Calculations on C at the coincidence interface of Ru(0001) with two sheets of graphene (one solute atom per 0.82 nm², matched at 13:16 surface cells, rotated by 13.9°, graphene strained by -1% and -1%) with r²SCAN+rVV10 (remark: not checked against measurements; an idealized interface, with no sites tried inside the graphene) yield a free-surface segregation energy from an interstitial site in bulk Ru (negative if bound) (solute on the graphene fracture surface) of 4.84 eV.